Simulation summary

We ran HSE06 on B6N3AsP2 (P31m) (remark: doubtful: it includes the strain energy of another functional's geometry) and found that its ΔE_mix vs. P3m1 B2NP and P3m1 B2NAs is -0.827 meV/atom.